r2SCAN with semicore states predicts that an O atom (bonded to 1 In and 3 Zn at 1.95 to 2.08 Å) (the higher in coupling of 2 such) in In-Zn-O in the amorphous phase (In:Zn at. ratio 1:3) (non-defective cell, melt-quench realization 5) (remark: such values missed their lab check; a learned potential made the glass) has a ¹⁷O NMR quadrupolar coupling parameter C_Q of 2.12 MHz.